{"compound": "gamma-CuI", "space_group": "F-43m", "system": "at 0.5 GPa", "method": "GGA-PBEsol", "polycrystalline Poisson's ratio ν (Hill average)": 0.359, "longitudinal sound speed in the polycrystalline material [km/s]": 3.514, "polycrystalline transverse sound velocity [km/s]": 1.647, "Debye temperature Θ_D from the average sound velocity [K]": 186.6, "experiment": "CuI (zincblende, F-43m) at ambient pressure: longitudinal speed of sound = 2.797 km/s (single crystal, 300 K, Hill average of single-crystal constants, ultrasonic pulse), Debye temperature = 181 K"}
{"compound": "BaMnNiSbAs", "space_group": "C2221", "method": "GGA-PBEsol", "polycrystalline Poisson's ratio ν (Hill average)": 0.321, "longitudinal sound speed in the polycrystalline material [km/s]": 3.613, "polycrystalline transverse sound velocity [km/s]": 1.855, "Debye temperature Θ_D from the average sound velocity [K]": 221.5}
{"compound": "cubic BaNbO₃", "system": "at 15 GPa", "method": "LDA", "polycrystalline Poisson's ratio ν (Hill average)": 0.311, "longitudinal sound speed in the polycrystalline material [km/s]": 7.562, "polycrystalline transverse sound velocity [km/s]": 3.962, "Debye temperature Θ_D from the average sound velocity [K]": 566.4}
{"compound": "VWIrPt", "space_group": "Pmmm, #47", "method": "GGA-PBEsol", "polycrystalline Poisson's ratio ν (Hill average)": 0.260, "longitudinal sound speed in the polycrystalline material [km/s]": 5.562, "polycrystalline transverse sound velocity [km/s]": 3.167, "Debye temperature Θ_D from the average sound velocity [K]": 432.5}
{"compound": "caesium aluminium hydride", "space_group": "F4̄3m, #216", "method": "HSE06", "polycrystalline Poisson's ratio ν (Hill average)": 0.245, "longitudinal sound speed in the polycrystalline material [km/s]": 2.506, "polycrystalline transverse sound velocity [km/s]": 1.456, "Debye temperature Θ_D from the average sound velocity [K]": 172.3}
{"compound": "RhAl₃", "space_group": "Pm3̄n, #223", "method": "LDA", "polycrystalline Poisson's ratio ν (Hill average)": 0.241, "longitudinal sound speed in the polycrystalline material [km/s]": 7.176, "polycrystalline transverse sound velocity [km/s]": 4.191, "Debye temperature Θ_D from the average sound velocity [K]": 571.8}
{"compound": "CoPdAs", "space_group": "F4̄3m, #216", "method": "HSE06", "polycrystalline Poisson's ratio ν (Hill average)": 0.345}
{"compound": "Mg₃NSb", "space_group": "Pm3̄m, #221", "method": "PET-OMAD-S (machine-learned potential)", "polycrystalline Poisson's ratio ν (Hill average)": 0.220, "longitudinal sound speed in the polycrystalline material [km/s]": 6.141, "polycrystalline transverse sound velocity [km/s]": 3.678, "Debye temperature Θ_D from the average sound velocity [K]": 477.6}
{"compound": "RhCu₇", "space_group": "Fm3̄m, #225", "method": "GGA-PBEsol", "polycrystalline Poisson's ratio ν (Hill average)": 0.354, "longitudinal sound speed in the polycrystalline material [km/s]": 5.174, "polycrystalline transverse sound velocity [km/s]": 2.459, "Debye temperature Θ_D from the average sound velocity [K]": 362.9}
{"compound": "Ta₃W₅", "space_group": "Im3̄m, #229", "method": "GGA-PBEsol", "polycrystalline Poisson's ratio ν (Hill average)": 0.327, "longitudinal sound speed in the polycrystalline material [km/s]": 4.790, "polycrystalline transverse sound velocity [km/s]": 2.429, "Debye temperature Θ_D from the average sound velocity [K]": 319.7}
{"compound": "FeCo₃Ni₂Zn₂N₂", "space_group": "Fmmm, #69", "method": "GGA-PBEsol", "polycrystalline Poisson's ratio ν (Hill average)": 0.313, "longitudinal sound speed in the polycrystalline material [km/s]": 6.111, "polycrystalline transverse sound velocity [km/s]": 3.190, "Debye temperature Θ_D from the average sound velocity [K]": 490.9}
{"compound": "K₂ZrRuO₆", "space_group": "Fm3̄m, #225", "method": "GGA-PBEsol", "polycrystalline Poisson's ratio ν (Hill average)": 0.255, "longitudinal sound speed in the polycrystalline material [km/s]": 7.944, "polycrystalline transverse sound velocity [km/s]": 4.559, "Debye temperature Θ_D from the average sound velocity [K]": 647.2}
{"compound": "Mg₂RuIn", "space_group": "Imm2, #44", "method": "GGA-PBEsol", "polycrystalline Poisson's ratio ν (Hill average)": 0.278, "longitudinal sound speed in the polycrystalline material [km/s]": 4.836, "polycrystalline transverse sound velocity [km/s]": 2.680, "Debye temperature Θ_D from the average sound velocity [K]": 343.8}
{"compound": "aluminum orthoniobate", "space_group": "F4̄3m, #216", "method": "BLYP", "polycrystalline Poisson's ratio ν (Hill average)": 0.391, "longitudinal sound speed in the polycrystalline material [km/s]": 7.510, "polycrystalline transverse sound velocity [km/s]": 3.173, "Debye temperature Θ_D from the average sound velocity [K]": 367.9}
{"compound": "Ir₂CoNi", "space_group": "C2/m, #12", "method": "GGA-PBEsol", "polycrystalline Poisson's ratio ν (Hill average)": 0.262, "longitudinal sound speed in the polycrystalline material [km/s]": 5.581, "polycrystalline transverse sound velocity [km/s]": 3.171, "Debye temperature Θ_D from the average sound velocity [K]": 452.6}
{"compound": "LaInSiSn", "space_group": "Pmmm, #47", "method": "GGA-PBEsol", "polycrystalline Poisson's ratio ν (Hill average)": 0.270, "longitudinal sound speed in the polycrystalline material [km/s]": 4.122, "polycrystalline transverse sound velocity [km/s]": 2.313, "Debye temperature Θ_D from the average sound velocity [K]": 266.0}
{"compound": "ZrGaInAl", "space_group": "Pmmm", "method": "GGA-PBEsol", "polycrystalline Poisson's ratio ν (Hill average)": 0.290, "longitudinal sound speed in the polycrystalline material [km/s]": 4.862, "polycrystalline transverse sound velocity [km/s]": 2.643, "Debye temperature Θ_D from the average sound velocity [K]": 331.5}
{"compound": "Hf₃MoC₄", "space_group": "Pm3̄m, #221", "method": "GGA-PBEsol", "polycrystalline Poisson's ratio ν (Hill average)": 0.213, "longitudinal sound speed in the polycrystalline material [km/s]": 6.659, "polycrystalline transverse sound velocity [km/s]": 4.021, "Debye temperature Θ_D from the average sound velocity [K]": 584.1}
{"compound": "ScCdAu₄", "space_group": "F4̄3m, #216", "method": "GGA-PBEsol", "polycrystalline Poisson's ratio ν (Hill average)": 0.398, "longitudinal sound speed in the polycrystalline material [km/s]": 3.530, "polycrystalline transverse sound velocity [km/s]": 1.455, "Debye temperature Θ_D from the average sound velocity [K]": 184.4}
{"compound": "Sc₆Sn₂C", "space_group": "Fm3̄m, #225", "method": "GGA-PBEsol", "polycrystalline Poisson's ratio ν (Hill average)": 0.245, "longitudinal sound speed in the polycrystalline material [km/s]": 5.580, "polycrystalline transverse sound velocity [km/s]": 3.242, "Debye temperature Θ_D from the average sound velocity [K]": 394.7}
{"compound": "Sr₃AuN", "space_group": "Pm3̄m, #221", "method": "HSE06", "polycrystalline Poisson's ratio ν (Hill average)": 0.269, "longitudinal sound speed in the polycrystalline material [km/s]": 3.620, "polycrystalline transverse sound velocity [km/s]": 2.036, "Debye temperature Θ_D from the average sound velocity [K]": 222.6}
{"compound": "LiMgPtAs", "space_group": "F4̄3m, #216", "method": "HSE06", "polycrystalline Poisson's ratio ν (Hill average)": 0.378}
{"compound": "Y₂AgGe", "space_group": "Amm2, #38", "method": "GGA-PBEsol", "polycrystalline Poisson's ratio ν (Hill average)": 0.276, "longitudinal sound speed in the polycrystalline material [km/s]": 4.556, "polycrystalline transverse sound velocity [km/s]": 2.534, "Debye temperature Θ_D from the average sound velocity [K]": 294.1}
{"compound": "W₂Co₃Cu", "space_group": "R3̄m, #166", "method": "r²SCAN", "remark": "doubtful", "polycrystalline Poisson's ratio ν (Hill average)": 0.319, "longitudinal sound speed in the polycrystalline material [km/s]": 5.385, "polycrystalline transverse sound velocity [km/s]": 2.779, "Debye temperature Θ_D from the average sound velocity [K]": 400.0}
{"compound": "Nb₆RhAu", "space_group": "Pm3̄, #200", "method": "HSE06", "polycrystalline Poisson's ratio ν (Hill average)": 0.316, "longitudinal sound speed in the polycrystalline material [km/s]": 5.662, "polycrystalline transverse sound velocity [km/s]": 2.939, "Debye temperature Θ_D from the average sound velocity [K]": 379.6}
{"compound": "rock-salt HfC", "space_group": "Fm-3m", "method": "GGA-PBEsol", "polycrystalline Poisson's ratio ν (Hill average)": 0.199, "longitudinal sound speed in the polycrystalline material [km/s]": 6.290, "polycrystalline transverse sound velocity [km/s]": 3.857, "Debye temperature Θ_D from the average sound velocity [K]": 550.5, "experiment": "Poisson's ratio = 0.18 (298 K), Debye temperature = 549 K (NaCl type, calorimetric)"}
{"compound": "aluminum orthoarsenate", "space_group": "F4̄3m, #216", "method": "GGA-PBEsol", "polycrystalline Poisson's ratio ν (Hill average)": 0.372, "longitudinal sound speed in the polycrystalline material [km/s]": 8.121, "polycrystalline transverse sound velocity [km/s]": 3.662, "Debye temperature Θ_D from the average sound velocity [K]": 449.3}
{"compound": "RbK2P", "space_group": "Fm-3m", "method": "GGA-PBEsol", "polycrystalline Poisson's ratio ν (Hill average)": 0.271, "longitudinal sound speed in the polycrystalline material [km/s]": 3.379, "polycrystalline transverse sound velocity [km/s]": 1.893, "Debye temperature Θ_D from the average sound velocity [K]": 199.9}
{"compound": "half-Heusler LaPdBi", "method": "GGA-PBEsol", "polycrystalline Poisson's ratio ν (Hill average)": 0.303, "longitudinal sound speed in the polycrystalline material [km/s]": 3.707, "polycrystalline transverse sound velocity [km/s]": 1.971, "Debye temperature Θ_D from the average sound velocity [K]": 219.3}
{"compound": "Sr₂ZnSi", "space_group": "Amm2, #38", "method": "GGA-PBEsol", "polycrystalline Poisson's ratio ν (Hill average)": 0.235, "longitudinal sound speed in the polycrystalline material [km/s]": 4.084, "polycrystalline transverse sound velocity [km/s]": 2.404, "Debye temperature Θ_D from the average sound velocity [K]": 259.3}
{"compound": "Mg₃Te₂Cl₂", "space_group": "I2₁3, #199", "method": "PBEsol+D3", "polycrystalline Poisson's ratio ν (Hill average)": 0.374, "longitudinal sound speed in the polycrystalline material [km/s]": 3.717, "polycrystalline transverse sound velocity [km/s]": 1.666, "Debye temperature Θ_D from the average sound velocity [K]": 193.9}
{"compound": "Sr2Ge", "space_group": "Fm-3m", "method": "GGA-PBEsol", "polycrystalline Poisson's ratio ν (Hill average)": 0.253, "longitudinal sound speed in the polycrystalline material [km/s]": 3.760, "polycrystalline transverse sound velocity [km/s]": 2.163, "Debye temperature Θ_D from the average sound velocity [K]": 216.3}